[rev-vdW-DF2] W-site Ti paired with a neighbouring Se vacancy in free-standing ML 2H-WSe2: q at E_F = E_VBM + E_g/2 = -1 e
[r2SCAN+rVV10] Se-substitutional In in freestanding ML InSe (remark: a further charge may be stable): q at E_F = E_VBM + E_g/2 = 0.00 e
[dielectric-dependent range-separated hybrid r2SCAN] Sn substituting for S in free-standing monolayer 2H-WS2: q at E_F = E_VBM + E_g/2 = 0.00 e, highest stable charge state = 1 e, minimum stable charge state = -1 e
[HSE06] C_S adjacent to V_S in the same S plane, free-standing 2H-MoS2 single layer: q at E_F = E_VBM + E_g/2 = 0.00 e, highest stable charge state = 0.00 e, minimum stable charge state = -1 e
[HSE06] H-adatom-decorated Ti_Mo in isolated 1L 2H-MoSe2: q at E_F = E_VBM + E_g/2 = -1 e, highest stable charge state = 0.00 e, minimum stable charge state = -1 e
[rev-vdW-DF2] N adatom on free-standing monolayer phosphorene: q at E_F = E_VBM + E_g/2 = 0.00 e
[rev-vdW-DF2] O substituting for B in free-standing single-layer h-BN: q at E_F = E_VBM + E_g/2 = 0.00 e
[rev-vdW-DF2] Si substituting for Te in free-standing monolayer 2H-MoTe2: q at E_F = E_VBM + E_g/2 = 0.00 e
[r2SCAN+rVV10] H interstitial inside the layer of free-standing monolayer 1T-PtSe2: q at E_F = E_VBM + E_g/2 = 0.00 e
[r2SCAN+rVV10] W-for-Se substitution in a suspended 2H Janus WSSe monolayer: q at E_F = E_VBM + E_g/2 = 0.00 e